First-principles data

Compound & Space group & Case & Theory & Remark & Result \\
\hline
NiY$_6$Ge$_2$ & P$\bar{6}$2m, #189 & -1% equibiaxial strain in (10$\bar{1}$0) & HSE06 hybrid DFT & - & DOS near E$_F$ (about ±0.2 eV) 1.040 states/eV per atom \\
RbKSnCl6 & I-4 & - & DFT-LDA & doubtful: it includes the strain energy of another functional's geometry & E$_f$ -1.66 eV per atom \\